[RPBE] interfacial Pd at coincident Ru(0001)/low-quartz SiO₂(0001) (O-terminated), 1 solute per 0.82 nm², 13:4 surface unit cell match, twist angle 13.9°, SiO₂ strain -0.9% and -0.9% (remark: not checked against measurements; an idealized interface, with no sites tried inside the SiO2): segregation energy at the preferred site with respect to the substitutional position in bulk Ru (negative = exothermic) = -0.76 eV
[DFT-r2SCAN] P-doped coincidence interface between Ru(0001) and Ti(0001), area per solute 1.01 nm², surface cell ratio 16:13, relative rotation 13.9°, residual Ti strain 2.2% / 2.2% (remark: not checked against measurements; an idealized interface, with no sites tried inside the Ti; a lower structure may exist): segregation energy at the preferred site with respect to the substitutional position in bulk Ru (negative = exothermic) = -1.65 eV